In2BiSbTe6 (space group Pm, No. 6), two-dimensional structure, 1 monolayer | r2SCAN+D4 | cleavage energy: 0.3 J/m²
ZnPbS2 (space group P3m1, No. 156) | HSE06+D3(BJ) | computed widest gap near the Fermi level: 0.846 eV | computed gap between filled and empty levels: 0.846 eV